Calculated properties

- As₆Ga₄In₃Sb (#8), biaxially strained by -1% in the (001) plane: HSE06 hybrid DFT theoretical energy band gap 0.35 eV
- Au₂CuSn₄ (#166): HSE03+SOC theoretical energy band gap 0.00 eV